Compound, System, Theory, Remark, E(pre-reaction complex) − E(empty glass) − E(free molecule) [eV]
"hydrogenated amorphous silicon carbonitride (a-SiCN:H, 39 at.% H, Si36N22C28H54 cell)", "reaction Si-H + NH3 → Si-NH2 + H2 of one molecule with one Si-H bond, one representative scissile bond of 1.49 Å, first coordination shells: 2 H and 2 C around the attacked Si, 1 Si around the leaving H", r2SCAN+rVV10, not checked against measurements; the glass is a bond-switching model; includes a lasting rearrangement of the glass, -0.23